Ir (Fm-3m), free-standing 1.16 nm thick (100) film, 6 atomic layers, with 6.7 O atoms/nm² adsorbed in an ordered layer on the top face, 300 K, current along [001] | PBEsol + non-self-consistent spin-orbit coupling on rescaled r2SCAN geometries (remark: not checked against measurements) | ballistic conductance per width: 17.2 G₀/nm | ballistic conductance per cross-sectional area: 1.16 ×10¹⁵ S/m² | ratio to the bulk's ballistic conductance per area: 0.594 | ratio to the bulk's conductivity (at the same constant relaxation time): 0.338 | ratio to the clean film's ballistic conductance (along the same crystal direction): 0.759
metallic rhodium (Rh) (Fm-3m, #225), suspended (110)-oriented film, 0.27 nm in thickness,, d = 2 ML, current parallel to [1-10], T = 300 K | r2SCAN meta-GGA (remark: not checked against measurements) | ballistic conductance per width (Fermi level shifted by -0.2 eV): 6.21 G₀/nm | ballistic conductance per width (Fermi level shifted by -0.1 eV): 6.55 G₀/nm | ballistic conductance per width (Fermi level shifted by +0.1 eV): 7.40 G₀/nm | ballistic conductance per width (Fermi level shifted by +0.2 eV): 7.79 G₀/nm
NiSi2 (Fm-3m), free-standing 1.86 nm thick (111) film, 18 atomic layers, both faces Si-terminated and cut 0.78 Å above the next Ni layer, 300 K, current along [10-1] | PBEsol on rescaled r2SCAN geometries (remark: not checked against measurements) | ballistic conductance per width: 12.5 G₀/nm | ballistic conductance per cross-sectional area: 0.517 ×10¹⁵ S/m² | ratio to the bulk's ballistic conductance per area: 0.886 | ratio to the bulk's conductivity (at the same constant relaxation time): 0.649
MoP (P-6m2), free-standing 1.11 nm thick (0001) film, 7 atomic layers, both faces Mo-terminated, with 5.5 O atoms/nm² adsorbed in an ordered layer on the top face, 300 K, current along [1-100] | r2SCAN meta-GGA (remark: not checked against measurements) | ballistic conductance per width (Fermi level shifted by -0.2 eV): 9.81 G₀/nm | ballistic conductance per width (Fermi level shifted by -0.1 eV): 8.83 G₀/nm | ballistic conductance per width (Fermi level shifted by +0.1 eV): 6.23 G₀/nm | ballistic conductance per width (Fermi level shifted by +0.2 eV): 6.21 G₀/nm
nickel monoaluminide (NiAl) (Pm-3m, #221), suspended (111)-oriented film, 1.07 nm in thickness,, 13 atomic layers thick, Al-terminated top and bottom, top side covered with 7.1 ordered F adatoms per nm², current in the [10-1] direction at 300 K | RPBE on rescaled r2SCAN geometries (remark: not checked against measurements) | ballistic conductance per width: 9.19 G₀/nm | ballistic conductance per cross-sectional area: 0.651 ×10¹⁵ S/m² | ratio to the bulk's ballistic conductance per area: 0.653 | ratio to the bulk's conductivity (at the same constant relaxation time): 0.552 | ratio to the clean film's ballistic conductance (along the same crystal direction): 0.929
niobium monoarsenide (NbAs) (I4$_{1}$md, #109), suspended (001)-oriented film, 1.18 nm in thickness,, 8 atomic layers thick, inequivalent surfaces, Nb-terminated top covered by an ordered chlorine overlayer at 8.3 atoms nm⁻², T = 300 K, current ∥ the less conductive in-plane ⟨100⟩ axis | PBEsol on rescaled r2SCAN geometries (remark: not checked against measurements) | ballistic conductance per width (Fermi level shifted by -0.2 eV): 5.07 G₀/nm | ballistic conductance per width (Fermi level shifted by -0.1 eV): 4.42 G₀/nm | ballistic conductance per width (Fermi level shifted by +0.1 eV): 3.26 G₀/nm | ballistic conductance per width (Fermi level shifted by +0.2 eV): 2.03 G₀/nm
tantalum metal (Ta) (Im-3m, #229), suspended (110)-oriented film, 2.34 nm in thickness,, d = 10 ML, current parallel to [001], T = 300 K | PBEsol + non-self-consistent spin-orbit coupling on rescaled r2SCAN geometries (remark: not checked against measurements) | ballistic conductance per width: 51.4 G₀/nm | ballistic conductance per cross-sectional area: 1.71 ×10¹⁵ S/m² | ratio to the bulk's ballistic conductance per area: 0.920 | ratio to the bulk's conductivity (at the same constant relaxation time): 0.816
tungsten silicide (WSi$_{2}$) (I4/mmm, #139), suspended (110)-oriented film, 1.36 nm in thickness,, d = 6 ML, current parallel to [1-10], T = 300 K | PBEsol + non-self-consistent spin-orbit coupling on rescaled r2SCAN geometries (remark: not checked against measurements) | ballistic conductance per width: 7.21 G₀/nm | ballistic conductance per cross-sectional area: 0.410 ×10¹⁵ S/m² | ratio to the bulk's ballistic conductance per area: 3.11 | ratio to the bulk's conductivity (at the same constant relaxation time): 1.34